First-principles data

We ran ωB97X-D3(BJ) on the transition state for gas-phase ligand exchange between TiF$_{4}$ and GeH$_{4}$ to give TiHF$_{3}$ and GeH$_{3}$F (singlet path) and found that its abs(ν$_{imag}$) is 287 cm-1, its additional inter-reactant Ti–Ge bond distance is 3.08 Å, its Ti-Ge Mayer bond order (extra bond between the reactants) is 0.21 and its sum of Hirshfeld charges on the atoms of the first reactant is -0.16 e.
When the first transition state in the aqueous cleavage of the Zn-O bond of Zn(OH)(H2O)2-OSn(OH)3 (a cluster model of an oxide of In, Ga, Zn or Sn, such as IGZO or ITO) by H3PO4 (3 further explicit waters, etchant at 1 mol/L, a path on which the metal first binds the new group; at this point: Zn-O forms) is calculated with B3LYP-D4/C-PCM (remark: a structure keeps a stray imaginary mode), the magnitude of the unstable-mode frequency is 71 cm-1 and the forming bond–leaving group bond angle is 83 degrees.
When the transition state for gas-phase ligand exchange between MoOF$_{4}$ and TiCl$_{4}$ to give MoOClF$_{3}$ and TiCl$_{3}$F (singlet path) is calculated with ωB97X-D3(BJ), the abs(ν$_{imag}$) is 94 cm-1 and the sum of Hirshfeld charges on the atoms of the first reactant is 0.09 e.
When the gas-phase TS for protolytic formation of SiCl$_{2}$F$_{2}$ from SiCl$_{3}$F and HF with release of HCl (singlet path) is calculated with ωB97X-D3(BJ), the abs(ν$_{imag}$) is 302 cm-1 and the sum of Hirshfeld charges on the atoms of the first reactant is -0.11 e.
When the transition state of the gas-phase ligand exchange W((CH3)3CN)2(N(CH3)2)2 + BH3 → WH((CH3)3CN)2(N(CH3)2) + BH2N(CH3)2 (singlet path, step 2 of 2) is calculated with ωB97X-D3(BJ), the abs(ν$_{imag}$) is 112 cm-1, the additional inter-reactant W–B bond distance is 3.04 Å, the W-B Mayer bond order (extra bond between the reactants) is 0.14 and the sum of Hirshfeld charges on the atoms of the first reactant is 0.15 e.
We ran ωB97X-D3(BJ) on the transition state of the gas-phase protolysis BBr3 + CH3SH → BBr2SCH3 + HBr (singlet path) and found that its abs(ν$_{imag}$) is 967 cm-1 and its sum of Hirshfeld charges on the atoms of the first reactant is -0.21 e.
We ran ωB97X-V on the transition state of the gas-phase reaction MoO2(acac)2 + SiH(NH2)3 → MoH(O)2(acac) + Si(NH2)3(OC(CH3)(CHC(O)(CH3))) (singlet path; second reactant: a molecular model of a hydride on nitride; surface modeled: silicon nitride; acac: acetylacetonate) and found that its abs(ν$_{imag}$) is 148 cm-1, its additional inter-reactant Mo–Si bond distance is 3.12 Å, its Mo-Si Mayer bond order (extra bond between the reactants) is 0.21 and its sum of Hirshfeld charges on the atoms of the first reactant is -0.08 e.
When the transition state of the gas-phase silylation MoI4 + SiH2Cl2 → Mo(SiHCl2)I3 + HI (triplet path) is calculated with ωB97X-V, the abs(ν$_{imag}$) is 212 cm-1, the additional inter-reactant Mo–H bond distance is 1.86 Å, the Mo-H Mayer bond order (extra bond between the reactants) is 0.31, the sum of Hirshfeld charges on the atoms of the first reactant is 0.03 e and the fragment spin population of reactant 1 is 2.00.
We ran ωB97X-D3(BJ) on the transition structure for Ru(CH$_{2}$CHCHCH$_{2}$)(C$_{2}$H$_{5}$)I(CO)$_{2}$ formation from Ru(CH$_{2}$CHCHCH$_{2}$)(CO)$_{2}$ and CH$_{3}$CH$_{2}$I by gas-phase oxidative addition (singlet path) and found that its abs(ν$_{imag}$) is 451 cm-1 and its sum of Hirshfeld charges on the atoms of the first reactant is -0.01 e.
We ran B3LYP-D4/C-PCM on the transition state in the aqueous cleavage of the W-O bond of WO2(OH)-OWO2OH (a cluster model of WO3) by water (helped by NH3) (3 further explicit waters, etchant at 1 mol/L, hydrolysis; at this point: W-O breaks) (remark: the vibrations don't confirm a saddle) and found that its magnitude of the unstable-mode frequency is 25 cm-1.
We ran ωB97X-D3(BJ) on the transition state of the gas-phase abstraction Ir(acac)3 + H → Ir(CH3C(O)CHC(CH2)O)(acac)2 + H2 (doublet path; acac: acetylacetonate) and found that its abs(ν$_{imag}$) is 1483 cm-1, its sum of Hirshfeld charges on the atoms of the first reactant is 0.01 e and its fragment spin population of reactant 1 is 0.55.
When the transition state of the gas-phase ligand exchange Sc(Me-amd)3 + BH3 → ScH(Me-amd)2 + BH2N(C(CH3)(NCH3))(CH3) (singlet path, step 2 of 2; Me-amd: N,N'-dimethylacetamidinate) is calculated with ωB97X-D3(BJ), the abs(ν$_{imag}$) is 114 cm-1 and the sum of Hirshfeld charges on the atoms of the first reactant is 0.25 e.